Computed values

1. amorphous Hf51Al27Zr17Si5 oxynitride with 21% N: r2SCAN+rVV10 (remark: a learned potential made the glass) volumetric mass density 7.327 g cm⁻³, tensile modulus 157 GPa, mean cationic coordination number ⟨CN⟩ 5.73, avg. bond length 2.056 Å, formation energy per atom (E_form) -3.10 eV per atom
2. HfO2–La2O3–ZrO2 glass (56.6 mol% HfO2, 15.6 mol% La2O3, 27.7 mol% ZrO2): r2SCAN+rVV10 (remark: a learned potential made the glass) volumetric mass density 7.528 g cm⁻³, tensile modulus 120 GPa, mean cationic coordination number ⟨CN⟩ 6.54, avg. bond length 2.228 Å, formation energy per atom (E_form) -3.74 eV per atom
3. non-crystalline Co63Mo13B24 (at.%): r2SCAN (remark: a learned potential made the glass) volumetric mass density 8.563 g cm⁻³, average coordination number Z 12.0, avg. bond length 2.427 Å, formation energy per atom (E_form) 0.0491 eV per atom
4. HfO2–Al2O3–Y2O3 glass (67.5 mol% HfO2, 20.5 mol% Al2O3, 11.9 mol% Y2O3): r2SCAN+rVV10 (remark: a learned potential made the glass) volumetric mass density 7.146 g cm⁻³, tensile modulus 144 GPa, mean cationic coordination number ⟨CN⟩ 5.89, avg. bond length 2.074 Å, formation energy per atom (E_form) -3.62 eV per atom
5. non-crystalline Ni62Pd31Hf7 (at.%): r2SCAN (remark: a learned potential made the glass) volumetric mass density 10.70 g cm⁻³, average coordination number Z 12.2, avg. bond length 2.605 Å
6. non-crystalline Co58Nb15B27 (at.%): r2SCAN (remark: a learned potential made the glass) volumetric mass density 8.229 g cm⁻³, average coordination number Z 11.9, avg. bond length 2.442 Å, formation energy per atom (E_form) -0.0853 eV per atom
7. In2O3-SnO2 glass (molar ratio 48.1:51.9): r2SCAN+rVV10 (remark: a learned potential made the glass) volumetric mass density 6.733 g cm⁻³, tensile modulus 111 GPa, mean cationic coordination number ⟨CN⟩ 5.69, avg. bond length 2.120 Å, formation energy per atom (E_form) -1.77 eV per atom
8. Si0.76La0.15Al0.09O1.34N0.36 glass: a learned potential volumetric mass density 3.173 g cm⁻³, number density n 72.57 atoms/nm³, mean cationic coordination number 4.44
9. HfO2–TiO2–ZrO2 glass (51 mol% HfO2, 27 mol% TiO2, 22 mol% ZrO2): r2SCAN+rVV10 (remark: a learned potential made the glass) volumetric mass density 7.177 g cm⁻³, tensile modulus 137 GPa, mean cationic coordination number ⟨CN⟩ 6.30, avg. bond length 2.076 Å, formation energy per atom (E_form) -3.59 eV per atom
10. In8Ge20Se72 glass (at.%): r2SCAN+rVV10 (remark: a learned potential made the glass) volumetric mass density 4.432 g cm⁻³, tensile modulus 17.2 GPa, average coordination number Z 2.67, avg. bond length 2.443 Å, formation energy per atom (E_form) -0.223 eV per atom
11. SiO2–B2O3–P2O5–Li2O glass (74.2 mol% SiO2, 10.1 mol% B2O3, 8.8 mol% P2O5, 6.9 mol% Li2O): r2SCAN+rVV10 (remark: a learned potential made the glass) volumetric mass density 2.218 g cm⁻³, tensile modulus 54.7 GPa, mean cationic coordination number ⟨CN⟩ 3.82, avg. bond length 1.614 Å, formation energy per atom (E_form) -2.75 eV per atom
12. amorphous Ta93Ti7 oxide: r2SCAN+rVV10 (remark: a learned potential made the glass) volumetric mass density 7.240 g cm⁻³, tensile modulus 89.3 GPa, mean cationic coordination number ⟨CN⟩ 5.61, avg. bond length 1.957 Å, formation energy per atom (E_form) -3.03 eV per atom
13. amorphous Si70Y16Mg14 oxynitride with 69% N: r2SCAN+rVV10 (remark: a learned potential made the glass) volumetric mass density 3.400 g cm⁻³, tensile modulus 171 GPa, mean cationic coordination number ⟨CN⟩ 4.45, avg. bond length 1.925 Å, formation energy per atom (E_form) -1.81 eV per atom
14. amorphous Al66Si21Ti13 oxide: r2SCAN+rVV10 (remark: a learned potential made the glass) volumetric mass density 3.142 g cm⁻³, tensile modulus 134 GPa, mean cationic coordination number ⟨CN⟩ 4.64, avg. bond length 1.803 Å, formation energy per atom (E_form) -3.16 eV per atom
15. SiO2–Al2O3–P2O5 glass (73.4 mol% SiO2, 22.8 mol% Al2O3, 3.8 mol% P2O5): r2SCAN+rVV10 (remark: a learned potential made the glass) volumetric mass density 2.438 g cm⁻³, tensile modulus 77.2 GPa, mean cationic coordination number ⟨CN⟩ 4.05, avg. bond length 1.667 Å, formation energy per atom (E_form) -2.97 eV per atom
16. amorphous Al56Si44 oxide: r2SCAN+rVV10 (remark: a learned potential made the glass) volumetric mass density 2.718 g cm⁻³, tensile modulus 108 GPa, mean cationic coordination number ⟨CN⟩ 4.26, avg. bond length 1.725 Å, formation energy per atom (E_form) -3.05 eV per atom